Calculated properties

[r²SCAN+rVV10] barium bromosilicate (#15): D_calc = 4.88 g/cm³, formation energy ΔEcp relative to the most competing phases = -6 meV per atom, cohesive energy Ec = 5.17 eV per atom
[DFT (r2SCAN)] HfZrN (#156): largest atom-resolved magnetic moment = 0.04 μB, magnetization = 0.05 T, abs(P(EF)) = 14 %
[DFT (r2SCAN)] chalcopyrite BeSnAs2 (#122), (110) surface: non-dissociative CH4 adsorption energy with the r2SCAN functional = -0.08 eV
[DFT (r2SCAN)] Ba24RhMo7O48 (#2) (remark: the magnetic order is undecided): largest atom-resolved magnetic moment = 1.24 μB, magnetization = 0.03 T, magnetic energy difference ΔE = E_other − EFM (lowest-energy other order) = 0.0 meV per magnetic atom